Calculated properties

r²SCAN predicts that a (100) slab of AsFMgSr (P4/nmm, No. 129) (top layer AsFMgSr, then AsFMgSr) has a displacement of surface strontium atoms away from the middle of the slab of -0.35 Å, a displacement of surface magnesium atoms away from the middle of the slab of 0.08 Å, a displacement of surface arsenic atoms away from the middle of the slab of 0.01 Å and a displacement of surface fluorine atoms away from the middle of the slab of -0.21 Å.
r²SCAN+rVV10 predicts that a (100) slab of Gd₃I₃Mn (P2₁/m, No. 11) (top layer I, then I and Gd) has a tensile surface stress τ averaged over in-plane directions of 0.1 N/m.
r²SCAN gives the (110) surface of PtSnO4 (I41md) (ending in 2 O over PtSn, from the bulk band edges) a valence band maximum below the vacuum level of 7.06 eV.
r²SCAN with HSE06 band edges predicts that an Al substitutional on Mg in AsCaFMgO₄ (C2/c, No. 15) (at the chemical potential limit most favorable to the defect) has a formation energy with the Fermi level at midgap of -0.16 eV.
HSE06 gives a Mg-on-Hf antisite in Hf₂MgO₅ (Cmcm, No. 63) a transition level (0/2-) above E_v of 1.98 eV and a transition level (0/2-) below E_c of 4.47 eV.
HSE06 predicts that the complex formed by a C substitutional on N and a Ga self-interstitial in GaN has a binding energy E_b (C_N⁻ + Gaᵢ³⁺ -> (C_N-Gaᵢ)²⁺, isolated defects minus complex) of 2.22 eV and a binding energy E_b (C_N⁻ + Gaᵢ⁺ -> (C_N-Gaᵢ)⁰, isolated defects minus complex) of 1.30 eV.
PBE0 predicts that the complex formed by a Si substitutional on Y and a Si substitutional on Y in cubic O₃Y₂ (remark: the host may rearrange around Si_Y–Si_Y(0)) has a transition level (2+/0) above E_v of 4.85 eV.
r²SCAN predicts that a (100) slab of Al₂Mg₉Sr (I4₁/amd, No. 141) (top layer a half-occupied layer of SrMgAl, then 2 Mg) has an E_vac − E_F of 3.48 eV.
r²SCAN+rVV10 gives the (101) surface of AgInSeS (I212121) (ending in Se over In, from the bulk band edges) an electron affinity χ of 5.16 eV.
PBE0 predicts that the complex formed by a Be substitutional on Al and a Be substitutional on Al in AlN has a double acceptor level (-/2-) above E_v of 2.27 eV.
HSE06 gives the complex formed by an Al substitutional on Zn and F in an interstitial position in GaInO₄Zn (P2/m, No. 10) (ordered alloy phase) (remark: F_i can rearrange into a lower defect) a binding energy E_b (Al_Zn⁺ + Fᵢ⁻ -> (Al_Zn-Fᵢ)⁰, isolated defects minus complex) of 0.75 eV.
r²SCAN predicts that a (010) slab of Cu₂S₂Se₂SiZn (Fmm2, No. 42) (top layer a half-occupied layer of Cu, then Se) has a tensile surface stress τ averaged over in-plane directions of 0.4 N/m.
r²SCAN+rVV10 with HSE06 band edges gives F on O's site in Rb2(OH)Br (P21/m) a free-to-bound emission linewidth at 300 K (hole capture in charge state -1) of 0.63 eV.
r²SCAN+rVV10 with HSE06 band edges gives a vacant Cs site in Cs₃DyS₆Tb₂ (C2/m, No. 12) (at (0, 0.33, 0), Wyckoff 4g, synthesis conditions most conducive to this defect) (remark: further charges may be stable) an E_form at the VBM (q = 0) of 1.15 eV and an E_form at the VBM (q = -1) of 1.50 eV.
HSE06 gives interstitial Zn in ZnTe (P63mc) (remark: further charges may be stable) a double donor level (2+/+) above E_v of 0.97 eV, a double donor level (2+/+) below E_c of 1.36 eV, a donor level (+/0) above E_v of 1.12 eV and a donor level (+/0) below E_c of 1.21 eV.
HSE06 gives the (01-11) surface of Ho2O2S (P-3m1) (ending in O over Ho, from the bulk band edges) (remark: 4f levels left out) an electron affinity χ of 1.95 eV.
r²SCAN gives a (112) slab of BPSi₂ (I4̄2d, No. 122) (top layer Si, then Si and BP and, on the other side, top layer BP, then Si) an average surface energy of 1.66 J m-2, a depth of empty surface states below the conduction band minimum of 0.29 eV and a half the trace of the mean surface stress tensor (tensile positive) of 0.6 N/m.
r²SCAN with HSE06 band edges gives O vacancy in BaMo4O8(PO4)2 (I-42m) (site 8i at 0.13 0.13 0.59) an unpaired electron number in the q = +2 state of 0.00, an unpaired electron number in the q = +1 state of 1, an unpaired electron number in the q = 0 state of 0.00 and an unpaired electron number in the q = -1 state of 1.
r²SCAN with HSE06 band edges predicts that Pm on K's site in KHfS2F (P21/m) (in the growth that favours it most) (remark: further charges may be stable) has a formation energy with the Fermi level at midgap of -0.31 eV.
r²SCAN with HSE06 band edges predicts that a Mg substitutional on Y in CuS₇SiY₃ (P6₃, No. 173) (remark: further charges may be stable) has a 0–0 transition energy for electron capture starting from charge state 0 of 2.17 eV, a structural relaxation energy after a defect of charge 0 captures an electron of 0.35 eV, an average vibrational quantum for electron capture by a centre of charge 0 of 27 meV, a Huang–Rhys factor (lower bound) for electron capture in the 0 charge state of 12.8, a classical barrier for electron capture by multiphonon emission at a center of charge 0 of 2.37 eV and an emission maximum assuming radiative electron capture by a center of charge 0 of 1.82 eV.
HSE06 gives C on S's site next to F on S's site in 2H-MoS2 (P63/mmc) a binding energy E_b (E_F at the VBM, isolated defects minus complex) of 0.13 eV, a binding energy E_b (E_F at midgap, isolated defects minus complex) of 0.91 eV, a binding energy E_b (E_F at the CBM, isolated defects minus complex) of 0.87 eV and a binding energy E_b (neutral defects, isolated defects minus complex) of 0.69 eV.
r²SCAN+rVV10 with HSE06 band edges predicts that a vacant Mg site in MgSeTeZn (R3m, No. 160) (remark: further charges may be stable) has a full width at half maximum of the emission band at 300 K for electron capture at charge -1 of 0.37 eV.
r²SCAN+rVV10 gives simple hexagonal graphite (C) a calculated electronic band gap of 0.00 eV. In experiments on C (diamond, Fd-3m), the band gap is 5.4 eV (298 K).
HSE06 predicts that a random alloy of As0.2Sb1.8Te3 (R-3m) has an energy of the lowest conduction band near the k-point (0.13, 0.13, 0) above the valence-band top of 0.62 eV, an energy of the lowest conduction band near the k-point (0, 0.13, 1.23) above the valence-band top of 0.63 eV, an energy of the lowest conduction band near the k-point (0.07, 0.07, 0) above the valence-band top of 0.65 eV, an energy gap to the conduction band edge at the zone-boundary point k = (0.5, 0, 0.5) of 0.67 eV and an energy of the lowest conduction band near the k-point (0.23, 0, 0.8) above the valence-band top of 0.79 eV.